Computed values

Task: estimate the PBE0-D3(BJ)//ωB97X-D3(BJ) result for the gas-phase dissociation SbMe2(OiPr) → SbMe(OiPr) + CH3 (remark: not checked against measurements).
Answer: dissociation energy at 0 K 2.45 eV

Task: estimate the DD-r2SCAN result for a pair made of a substitutional Mg impurity at the Hf site and a substitutional W impurity at the Hf site (MgHf–WHf) in ordered Hf₀.₅Zr₀.₅O₂ [No. 7] (an ordered alloy, in its lowest form at each charge) (remark: not checked against measurements).
Answer: algebraically smallest eigenvalue of P_ij, the elastic dipole tensor, in the 0 charge state (positive if the crystal expands) -9.8 eV, median of the three elastic dipole tensor eigenvalues for the defect with charge 0 (positive when the crystal tends to expand) -5.1 eV and highest principal component of the elastic dipole tensor, P_max (charge state 0, positive for expansion of the host) -0.4 eV

Q: What does transition-state theory on HSE06-D3(BJ)//r2SCAN+rVV10 give for the reaction AsH3(g) + H* → AsH2* + H2(g) (exchange with a surface group; the two bonds swap partners) at a surface Ge atom on hydrogen-terminated Ge(001)-2×1 surface (2.56 nm² cell) (remark: not checked against measurements)?
A: The common logarithm of the barrier-crossing frequency per free site, in s⁻¹, from the gas at 1 Torr and 300 °C is -11.4, the common logarithm of the barrier-crossing frequency per free site, in s⁻¹, from the gas at 1 Torr and 400 °C is -9.2, the common logarithm of the barrier-crossing frequency per free site, in s⁻¹, from the gas at 1 Torr and 500 °C is -7.6, the log₁₀ of the first-order rate constant for reaction from the adsorbed state, in s⁻¹, at 300 °C is -4.3, the log₁₀ of the first-order rate constant for reaction from the adsorbed state, in s⁻¹, at 400 °C is -1.9 and the log₁₀ of the first-order rate constant for reaction from the adsorbed state, in s⁻¹, at 500 °C is 0.0.

Task: estimate the r2SCAN+rVV10 result for a surface As atom (bonded to 3 Ga, and to W of the adsorbate; 0.3 Å below the adsorbate-free surface's top heavy atom) beside the adsorbed product of the step WF6 → WF5* + F* on clean (110) surface of GaAs (coverage 0.74 per nm²) (remark: the product may have lower forms).
Answer: smallest bond length d(As–Ga) 2.47 Å, length of the longest arsenic–gallium bond 2.62 Å and length of the As-W bond to the adsorbed species 2.52 Å

Q: What does r²SCAN give for an O atom (bonded to 1 Ga and 3 Zn; 3.66 Å from the defect) at interstitial H (charge -1; as H on metal; nearest metals In at 1.8 Å, Zn at 1.9 Å, Zn at 2.5 Å, Zn at 3.0 Å and Zn at 3.0 Å) in non-crystalline In–Ga–Zn oxide with [In]:[Ga]:[Zn] = 1:3:6 (remark: such values missed their lab check; a learned potential made the glass; usually not the lowest form at this charge; the sign means little, as η is near 1)?
A: The C_Q (e²qQ/h) of ¹⁷O is -2.80 MHz and the EFG asymmetry parameter η is 0.95.

Q: What does PBE0-D3(BJ)/SMD//B3LYP-D4 give for Si–O bond rupture on acid hydrolysis of Si(OH)₃-OH with H₃O⁺ in aqueous medium (6 further explicit waters, etchant at 1 mol/L, an alternative to the lowest path found, associative path) (remark: this method missed its lab check; probably too high, as the hydronium must stay beside the bond)?
A: The ΔG‡ at 25 °C (maximum rise in G from the reactants or any prior minimum) is 66.7 kJ mol⁻¹.

Task: estimate the ωB97M-V/C-PCM//B3LYP-D4 result for hydrolytic Si–N scission by the acid H₃O⁺(aq) in a Si(NH₂)₂(OH)-NHSiH₃ cluster representing silicon nitride (2 further explicit waters, etchant at 1 mol/L, associative path) (remark: this method missed its lab check; probably overstates the barrier, as another protonated group would leave first; ωB97M-V's Si-N barriers are far below those from measured etch rates).
Answer: ΔG‡ at 25 °C (maximum rise in G from the reactants or any prior minimum) 57.5 kJ mol⁻¹ and common logarithm of the transition-state theory (TST) rate per bond per second in 1 molar etchant at 25 °C 2.7

Q: What does r2SCAN+rVV10 give for a C atom (bonded to 2 H, N and C) of intact adsorbed (3-aminopropyl)triethoxysilane on bare Mo(110) surface (coverage 0.65 per nm²)?
A: The smallest bond length d(C–H) is 1.09 Å, the length of the longest carbon–hydrogen bond is 1.11 Å, the d(C–N) is 1.48 Å, the carbon–carbon bond length is 1.52 Å and the perpendicular height above the outermost heavy atom of the adsorbate-free substrate is 3.0 Å.